Computed values

crystal, space group, method, result
Cu3Au2Al, Cmmm, r2SCAN meta-GGA, minimum copper–aluminum bond distance d_min 2.58 Å; minimum copper–gold bond distance d_min 2.65 Å
PdSeS, P2_12_12_1, r²SCAN+rVV10, mean Bader atomic volume of palladium 18.3 Å³; mean Bader atomic volume of selenium 22.5 Å³; mean Bader atomic volume of sulfur 20.8 Å³
V2MnFeIr2Al2, P-4m2, r2SCAN meta-GGA, largest spin magnetic moment in an atom-centered sphere 2.09 μB
YFeCuGe2, I-4m2, r2SCAN meta-GGA, main component V_zz of the EFG tensor at Y -1.23 ×10²¹ V/m²; η_Q(Y) 0.42; main component V_zz of the EFG tensor at Fe 1.88 ×10²¹ V/m²; η_Q(Fe) 0.65; main component V_zz of the EFG tensor at Cu 0.69 ×10²¹ V/m²; η_Q(Cu) 0.38